DFT results

- W3S3TeSe2 (Cm), free-standing 2D crystal, layer count 1: HSE06@PBE (remark: doubtful) electron affinity 3.93 eV
- BiSbTe (P3m1), (11-20) surface, 6.6 Å film: PBE electron affinity 3.88 eV
- (0001)-oriented rh-In2O3 surface, film thickness 9.7 Å: HSE06@PBE electron affinity 4.90 eV [experiment: In2O3 (Ia-3): electron affinity 4.5 eV]
- GaAlN2 (Pmn21), (100) surface, 6.3 Å film: HSE06@PBE electron affinity 3.16 eV
- HgZnSeTe (R3m), (11-20) surface, 4.3 Å film: r²SCAN electron affinity 3.65 eV
- (11-20)-oriented Al3NPAs surface (P3m1), film thickness 3.7 Å: PBE electron affinity 4.01 eV
- (010)-oriented SnPbS2 surface (Amm2), film thickness 4.1 Å: HSE06@PBE electron affinity 3.40 eV
- (11-20)-oriented YLaO3 surface (P3m1), film thickness 7.6 Å: r²SCAN electron affinity 0.96 eV
- Hg2AsI (R3m), (11-20) surface, 8.9 Å film: r²SCAN electron affinity 3.73 eV
- (101)-oriented Bi2O2Se surface (I4/mmm), film thickness 11.1 Å: r²SCAN electron affinity 3.00 eV
- (001)-oriented B1 KF surface, film thickness 10.6 Å: WC electron affinity 0.69 eV
- (11-20)-oriented ordered In0.4Ga0.4Al0.2As surface (R3m), film thickness 4.1 Å: AM05 electron affinity 3.42 eV
- (0001)-oriented K3P surface (P63/mmc), film thickness 15.2 Å: r²SCAN electron affinity 1.55 eV
- hexagonal diamond Si (P63/mmc), (0001) surface, 9.5 Å film, hydrogen-capped: PBEsol electron affinity 3.82 eV
- AlN, (110)-oriented slab, thickness t ≈ 11 Å: HSE06 electron affinity 2.61 eV
- ScGaN2 (P3m1), (11-20) surface, 8.4 Å film: PBEsol electron affinity 2.54 eV
- BaCd2P2 (P-3m1), (10-11) surface, 10.3 Å film: LAK electron affinity 2.20 eV
- γ-GaSe (R3m), free-standing 2D crystal, 3L: vdW-DF-cx electron affinity 3.79 eV [experiment: GaSe (phase not stated): electron affinity 3.35 eV]
- Ta2O5 (Cmmm), (010) surface, 19.7 Å film: PBE electron affinity 4.66 eV [experiment: Ta2O5 (phase not stated): electron affinity 3.2 eV]
- (11-20)-oriented GeSiCSn surface (R3m), film thickness 7.5 Å: PBE electron affinity 4.34 eV
- (010)-oriented ordered In0.8Al0.2P0.6Sb0.4 surface (R3m), film thickness 4.3 Å: r²SCAN+D4 electron affinity 3.56 eV
- (11-20)-oriented Sn3SeTe2 surface (P-3m1), film thickness 4.5 Å: r²SCAN electron affinity 3.70 eV
- SnGeO4 (I-4m2), (100) surface, 7.8 Å film: HSE06@PBE electron affinity 4.83 eV
- (010)-oriented GaIn2As3 surface (Cc), film thickness 19.0 Å: r²SCAN electron affinity 4.27 eV